formula & space group & theory & result \\
\hline
Ca2Te3O8 & C2/c & r2SCAN & distance to the next valence band 0.00 eV \\
Sr2BiSnO6 & P21/c & r2SCAN & volume 14 Å³/atom \\
La$_{4}$PdPt & P4/mcc & r2SCAN & bulk modulus 51 GPa \\
BiMn(AsO$_{4}$)$_{2}$ & I$\bar{4}$m2 & r2SCAN+U & states at the Fermi level per eV per atom of its element (Bi 6s) 0.61; states at the Fermi level per eV per atom of its element (Bi 6p) 0.016; states at the Fermi level per eV per atom of its element (Mn 3d) 0.67; states at the Fermi level per eV per atom of its element (As 4s) 0.010; states at the Fermi level per eV per atom of its element (As 4p) 0.019; states at the Fermi level per eV per atom of its element (O 2p) 0.29 \\
1T-VS$_{2}$ & P$\bar{3}$m1 & r2SCAN+rVV10 & interband ε2 (3 eV) 5.5; interband ε2 (5 eV) 9.9 \\
Zr5N2 & C2/c & r2SCAN & interband ε2 (3 eV) 12; interband ε2 (5 eV) 7.3 \\
TaIrAu & Imm2 & r2SCAN & width of hyperbolic range 0.18 eV; mean interband ε2 from 800 to 2500 nm 18 \\
YScSbSe & R3m & r2SCAN+rVV10 & electrons per atom (filled shells, Sb 5p) 3.9; band centre from the Fermi level (filled shells, Sb 5p) -2.42 eV; electrons per atom (filled shells, Se 4p) 4.7; band centre from the Fermi level (filled shells, Se 4p) -4.77 eV \\
Nb$_{4}$Sn$_{3}$ & I4/mmm & r2SCAN & volume 20 Å³/atom \\
C12H14CaN2O8 & C2/m & r2SCAN with spin–orbit coupling & valence spin splitting 0.00 meV; valence spin splitting coefficient α 0.00 eV Å; conduction spin splitting 0.00 meV; conduction spin splitting coefficient α 0.00 eV Å \\
Cu3Au-type Ni$_{3}$Sn & - & r2SCAN & elastic constant (C11) 267 GPa; elastic constant (C12) 147 GPa; elastic constant (C44) 110 GPa \\
KNiUS3 & Cmcm & r2SCAN & states at the Fermi level 0.26 per eV per atom \\
Sr2SmNbO6 & P21/c & r2SCAN & mean Bader basin volume (Sr) 16.7 Å³; mean Bader basin volume (Sm) 15.0 Å³; mean Bader basin volume (Nb) 8.9 Å³; mean Bader basin volume (O) 14.7 Å³ \\
C12H10CuIN6 & P-1 & r2SCAN+rVV10 shifted to the HSE06 gap & refractive index at 589 nm (at 50° from a) 1.76; refractive index at 589 nm (at 36° from c) 2.19; refractive index at 589 nm (at 38° from b) 2.25 \\
Mo$_{5}$Pt$_{3}$ & Cmmm & r2SCAN & colour CIELAB (L*) 84; colour CIELAB (a*) 0.00; colour CIELAB (b*) 2; colour CIELAB (C*) 2 \\
La6Ag3Au & P21/m & r2SCAN & mean Bader basin volume (La) 27.4 Å³; mean Bader basin volume (Ag) 32.2 Å³; mean Bader basin volume (Au) 36.9 Å³ \\
Rb$_{3}$AgNp$_{2}$S$_{6}$ & C2/m & r2SCAN+rVV10 & magnetic moment 0.0 μB/atom \\
MgTc$_{2}$O$_{8}$ & P$\bar{3}$m1 & r2SCAN+rVV10 shifted to the HSE06 gap & refractive index at 589 nm (across c) 2.06; refractive index at 589 nm (along c) 2.10 \\
Ti$_{3}$Pt$_{2}$Ga$_{3}$ & P$\bar{6}$2m & r2SCAN & unscreened plasma energy of free electrons 3.19 eV; least unscreened plasma energy over polarisations 2.97 eV; lowest plasmon 14.58 eV; plasmonic quality −ε1/ε2 at 633 nm 0.11; sunlight absorbed by an opaque piece 40 %; daylight through a 10 nm film 22 % \\
BaCuZnGe$_{2}$ & I$\bar{4}$m2 & r2SCAN & mean interband ε2 from 800 to 2500 nm 14 \\
SrRu$_{2}$B$_{2}$ & I4/mmm & r2SCAN & unscreened plasma energy of free electrons 2.51 eV; least unscreened plasma energy over polarisations 1.06 eV; lowest plasmon 13.87 eV; sunlight absorbed by an opaque piece 62 %; daylight through a 10 nm film 42 %; width of hyperbolic range 0.00 eV \\
FeNi$_{4}$Cu$_{3}$ & I4/mmm & r2SCAN & field gradient Vzz (Fe) -2.31 ×10²¹ V/m²; field gradient's asymmetry (Fe) 0.00; field gradient Vzz (Ni) -0.68 ×10²¹ V/m²; field gradient's asymmetry (Ni) 0.59; quadrupole coupling size (Ni) 2.68 MHz; highest NQR line (Ni) 1.41 MHz \\
CsH$_{2}$PO$_{3}$ & P2$_{1}$/c & r2SCAN & electron density of states mass 6.0 m_e; effective density of conduction states at 300 K 3.7e+20 per cm³; distance to the next conduction band 0.00 eV; hole mass 42 m_e; hole density of states mass 23 m_e; effective density of valence states at 300 K 2.9e+21 per cm³ \\
W$_{3}$Mo$_{3}$B$_{4}$ & Amm2 & r2SCAN & states at the Fermi level 0.45 per eV per atom \\
K2Ge4O7 & P-3m1 & r2SCAN & volume 16 Å³/atom \\
ZnNiAs$_{2}$O$_{7}$ & P2$_{1}$/c & HSE06 & sizes of the largest moments within atomic spheres (Ni) 1.71 μB \\
DyWB$_{4}$ & Pbam & r2SCAN & elastic constant (C11) 512 GPa; elastic constant (C12) 88.9 GPa; elastic constant (C13) 105 GPa; elastic constant (C22) 508 GPa; elastic constant (C23) 115 GPa; elastic constant (C33) 450 GPa \\
TaPtTe$_{5}$ & Cmcm & r2SCAN+rVV10 & interband ε2 (3 eV) 11; interband ε2 (5 eV) 8.9 \\
BiSc$_{2}$TeO$_{8}$ & Cmmm & r2SCAN & wavelength (dip in reflectance) 610 nm; reflectance (dip in reflectance) 12 % \\
CeYGa3 & Cmcm & r2SCAN & field gradient Vzz (Y) 1.93 ×10²¹ V/m²; field gradient's asymmetry (Y) 0.69 \\
TmAuSn & F-43m & r2SCAN & shear modulus 49.8 GPa; Young's modulus 127 GPa; Poisson ratio 0.28; density 11.1 g/cm³; hydrostatic bulk modulus 94.7 GPa; universal anisotropy index 0.11 \\
C$_{7}$H$_{6}$BFO$_{3}$ & P$\bar{1}$ & r2SCAN+rVV10 shifted to the HSE06 gap & onset of direct absorption at 1 per μm 3.90 eV; calculated onset above band gap 0.05 eV; onset of direct absorption at 10 per μm 4.11 eV; direct absorption at 589 nm 0.00 per μm; efficiency of an ideal solar cell 0.5 μm thick by direct absorption 0.1 % \\